orthorhombic Cu2 Se2 Si1 Te1 in Imm2, #44 (on the lattice of Cu2GeSe2Te) was studied in HSE06 hybrid DFT, where its theoretical band gap equals 0.90 eV.